[r²SCAN] Bi2 Ho1 I1 O4 [P4/mmm, #123]: rms displacement along one axis at 0 K (Ho) = 0.032 Å, rms displacement along one axis at 0 K (Bi) = 0.030 Å, rms displacement along one axis at 0 K (O) = 0.056 Å, rms displacement along one axis at 0 K (I) = 0.044 Å
[r²SCAN] Ba4 Ir3 O10 [Cmce, #64]: rms displacement along one axis at 0 K (Ba) = 0.037 Å, rms displacement along one axis at 0 K (Ir) = 0.026 Å, rms displacement along one axis at 0 K (O) = 0.061 Å